First-principles data

| compound | symmetry | theory | result |
|---|---|---|---|
| Ag₂NiSiTe₄ | I4̄2m | MACE-MPA-0 (machine-learned potential) | B0 45 GPa |
| C₇H₅NS₅ | P1̄ | r2SCAN+D3(BJ) | a-axis length 4.000 Å; b 10.29 Å; c-axis length 12.06 Å; mass per unit volume 1.772 g/cm^3; nearest-neighbor distance averaged over all atoms 1.340 Å; shortest S–neighbor distance in the first coordination shell 1.352 Å |